Simulation summary

r2SCAN on HSE06 geometries gives the oxygen-hafnium pair (O_i–Hf_Zr) in monoclinic ZrO2 (charge +1, spin 1/2, about C1 symmetry, nucleus: Zr with 8 O at 2.07 to 2.58 Å, 2.58 Å from the atom with the most spin) (remark: this charge is never the stable one) a quadrupole interaction constant eQV_zz/h for zirconium-91 of -26.3 MHz and a Voronoi spin population of the atom of -0.004 electrons.